First-principles data

Calculations on trigonal CsLaMo2O8 (cesium lanthanum molybdenum oxide) (space group P-3m1, #164) with r²SCAN yield a Cs 5p electron count per atom (filled states) of 6.0, a centroid of the occupied Cs 5p PDOS (E_VBM = 0) of -5.38 eV, a La 5d electron count per atom (filled states) of 1.0, a centroid of the occupied La 5d PDOS (E_VBM = 0) of -2.20 eV, a La 4f electron count per atom (filled states) of 0.2 and a centroid of the occupied La 4f PDOS (E_VBM = 0) of -1.24 eV.
With r²SCAN, we obtain for monoclinic AgCuO2 (silver copper oxide) (space group C2/m, #12) an Ag 4d electron count per atom (filled states) of 9.7, an EF-referenced center of mass of the occupied Ag 4d partial DOS of -3.18 eV, a Cu 3d electron count per atom (filled states) of 9.1, an EF-referenced center of mass of the occupied Cu 3d partial DOS of -3.52 eV, an O 2p electron count per atom (filled states) of 5.0 and an EF-referenced center of mass of the occupied O 2p partial DOS of -4.14 eV.
Calculations on monoclinic Ba5Cd2Sb4O2 (space group C2/m, #12) with r2SCAN+rVV10 yield a Sb 5p electron count per atom (filled states) of 4.5, a centroid of the occupied Sb 5p PDOS (E_VBM = 0) of -2.02 eV, an O 2p electron count per atom (filled states) of 5.3 and a centroid of the occupied O 2p PDOS (E_VBM = 0) of -2.51 eV.
With r²SCAN, we obtain for rhombohedral MgIn2TiO6 (magnesium indium titanium oxide) (space group R3, #146) an O 2p electron count per atom (filled states) of 5.0 and a centroid of the occupied O 2p PDOS (E_VBM = 0) of -1.95 eV.
With r²SCAN, we obtain for rhombohedral Sc4SeS2 (space group R-3m, #166) a Sc 3d electron count per atom (filled states) of 1.9, an EF-referenced center of mass of the occupied Sc 3d partial DOS of -2.66 eV, a Se 4p electron count per atom (filled states) of 4.8, an EF-referenced center of mass of the occupied Se 4p partial DOS of -5.01 eV, a S 3p electron count per atom (filled states) of 4.7 and an EF-referenced center of mass of the occupied S 3p partial DOS of -5.63 eV.
With r²SCAN, we obtain for CaPd2Zn3 (space group Cmcm) a Pd 4d electron count per atom (filled states) of 9.6, an EF-referenced center of mass of the occupied Pd 4d partial DOS of -3.33 eV, a Zn 3d electron count per atom (filled states) of 10 and an EF-referenced center of mass of the occupied Zn 3d partial DOS of -7.43 eV.
Calculations on trigonal BiAlTeO6 (space group P312, #149) with r²SCAN yield a Te 5s electron count per atom (filled states) of 0.7, a centroid of the occupied Te 5s PDOS (E_VBM = 0) of -10.00 eV, a Te 5p electron count per atom (filled states) of 1.3, a centroid of the occupied Te 5p PDOS (E_VBM = 0) of -5.95 eV, an O 2p electron count per atom (filled states) of 5.1 and a centroid of the occupied O 2p PDOS (E_VBM = 0) of -3.21 eV.
With r²SCAN, we obtain for trigonal Sr9Sn3O2 (strontium tin oxide) (space group P-3m1, #164) a Sn 5s electron count per atom (filled states) of 1.7, a centroid of the occupied Sn 5s PDOS (E_VBM = 0) of -6.74 eV, a Sn 5p electron count per atom (filled states) of 4.5, a centroid of the occupied Sn 5p PDOS (E_VBM = 0) of -1.37 eV, an O 2p electron count per atom (filled states) of 5.4 and a centroid of the occupied O 2p PDOS (E_VBM = 0) of -4.59 eV.